{"formula": "Ta3ZrC4", "sg": "Pmmm", "case": "Hf-on-Zr substitution (Hf(Zr)), 1 of 4 replaced", "xc": "r2SCAN", "substitution energy [eV]": -0.18}
{"formula": "Al4Pd3Mn", "sg": "P4/mmm", "case": "Fe-on-Mn substitution (Fe(Mn)), 1 of 4 replaced", "xc": "MACE-MPA-0 (machine-learned potential)", "substitution energy [eV]": -0.22}
{"formula": "Bi4InBa", "sg": "F-43m", "case": "Mg-on-In substitution (Mg(In)), 1 of 4 replaced", "xc": "LDA", "remark": "doubtful: it includes the strain energy of another functional's geometry", "substitution energy [eV]": 0.22}
{"formula": "zircon-type VScO4", "case": "P-on-vanadium substitution (P(V)), 1 of 6 replaced", "xc": "PBEsol", "substitution energy [eV]": -0.13}
{"formula": "Pt3RhZr2Si4", "sg": "P-4m2", "case": "W-on-Zr substitution (W(Zr)), 1 of 8 replaced", "xc": "MACE-MPA-0 (machine-learned potential)", "substitution energy [eV]": 4.08}
{"formula": "spinel GeCu2O4", "sg": "I41/amd", "case": "P substituting for Cu, 1 in 8", "xc": "HSE06", "remark": "doubtful: it includes the strain energy of another functional's geometry", "substitution energy [eV]": 2.66}
{"formula": "W4MoC5", "sg": "P-6m2", "case": "Ti substituting for W (site 1 of 2), 1 in 16", "xc": "r2SCAN+SOC", "remark": "doubtful: it includes the strain energy of another functional's geometry", "substitution energy [eV]": 0.04}
{"formula": "B1 YP", "case": "Te-on-P substitution (Te(P)), 1 of 16 replaced", "xc": "PET-OMat-S (machine-learned potential)", "substitution energy [eV]": 0.30}
{"formula": "L12 Pt3Ti", "case": "Gd-on-Ti substitution (Gd(Ti)), 1 of 8 replaced", "xc": "PBEsol", "substitution energy [eV]": -0.39}
{"formula": "Ir4Cu3CaO12", "sg": "Im-3", "case": "Ni-on-Cu substitution (Ni(Cu)), 1 of 6 replaced", "xc": "r2SCAN", "substitution energy [eV]": -0.58}
{"formula": "Cu2Zr2P3", "sg": "P-1", "case": "As-on-P substitution (As(P)) (next to 4 Cu and 3 Zr), 1 of 12 replaced", "xc": "GAM", "remark": "doubtful: it includes the strain energy of another functional's geometry", "substitution energy [eV]": 0.81}
{"formula": "Sc8C3O", "sg": "R-3m", "case": "In-on-Sc substitution (In(Sc)) (next to 3 C), 1 of 16 replaced", "xc": "TM", "remark": "doubtful: it includes the strain energy of another functional's geometry", "substitution energy [eV]": 1.47}